{"compound": "c-silicon", "system": "Pt on a lattice site next to a C interstitial, charge +1, spin 1/2, about Cs symmetry, nucleus: C with 3 Si at 1.81 to 1.84 Å, part of the defect and with the most spin", "method": "r2SCAN on HSE06 geometries", "spin density integrated over the atom's Voronoi cell [electrons]": 0.552}